Computed values

orthorhombic PSY (No. 62), valence-band holes / HSE06 + spin-orbit coupling / S at carrier concentration 1e+18 cm⁻³ and T = 600 K: 667 uV/K / S at carrier concentration 1e+19 cm⁻³ and T = 600 K: 474 uV/K / S at carrier concentration 1e+20 cm⁻³ and T = 600 K: 280 uV/K / S at carrier concentration 1e+21 cm⁻³ and T = 600 K: 117 uV/K